Formula & Symmetry & Case & Functional & Result \\
\hline
GaAlN2 & P3m1 & +2% equibiaxial strain in (0001) & PBE & cell parameter a 3.237 Å; lattice parameter c 20.33 Å; density ρ 4.490 g/cm^3; ⟨d_NN⟩ 1.940 Å; shortest Al–neighbor distance in the first coordination shell 1.910 Å; longest center-to-vertex distance in the Al coordination polyhedron 1.950 Å \\
Pb5SnSe6 & P2/m & - & PBE & average volume per atom 29.7 A^3/atom \\